tetragonal Y2CuZnAs2O2 (P-4m2) ((110)-plane biaxial strain: +0.8%) was studied in r²SCAN+D3(BJ), where its volume per atom equals 16.6 Å³/atom.

Within r2SCAN, cubic intermetallic TiPdPb (F-43m) is found to have a calculated direct band gap of 1.166 eV.